Computed values

With r2SCAN+rVV10, we obtain for spinel Lu2MgSe4 (310) a surface energy of 0.83 J/m².

Calculations on monoclinic Ag2CdGeTe3Se (space group Cm) with hybrid DFT (HSE06) yield a complexity factor of the holes in HSE06 of 1.0, a hole mass in HSE06, in the lightest direction of 0.17 mₑ, a hole mass in HSE06, in the heaviest direction of 1.25 mₑ, a least vertical distance from the holes' band to the next, near its edge, in HSE06 of 0.07 eV, an assured complexity factor of the holes in HSE06 of 1.0 and an assured density-of-states mass of the holes in HSE06 of 0.35 mₑ.

Calculations on trigonal LaTiSbO6 (space group P312) with DFT (r2SCAN) yield a formation energy of -2.84 eV per atom.

With r2SCAN, for the best-conducting or the mean polarisation, we obtain for Ti6Sn2O (space group I4/mmm) (remark: above a zero of ε1 at 0.35 eV that is too damped to count) an energy of the lowest plasmon for the best-conducting or the mean polarisation of 8.57 eV.

With DFT (HSE06), we obtain for tetragonal cadmium nickel oxide (CdNi2O4) (space group I4_1/amd) (start: HSE06) a band gap of the HSE06 run from which G0W0 starts of 1.58 eV.

With DFT (r2SCAN), we obtain for La4Cu3Sb8 (space group I-42m) a ratio of the second-greatest to the greatest of the three principal plasma energies of 1, a share of sunlight that a flat surface absorbs of 47 %, a transmittance of daylight through a film 200 nm thick of 0.00 %, a plasmonic quality −ε1/ε2 at 555 nm of 0.00, a reflectance at 555 nm of 42 % and a contrast of the reflectance between polarisations at 555 nm of 4 points.

With DFT (r2SCAN), we obtain for triclinic Cu2ZnSnTe3Se (space group P1) a shear modulus of 25 GPa and a Young's modulus of 65 GPa.

Calculations on rhombohedral hafnium telluride (Hf2Te3) (space group R-3) with G0W0 from r2SCAN yield a narrowing of the bands at the Fermi level by G0W0 from r2SCAN of 2 %, an occupied bandwidth by G0W0 from r2SCAN of 6.92 eV and a quasiparticle weight Z at the Fermi level by G0W0 from r2SCAN of 0.685.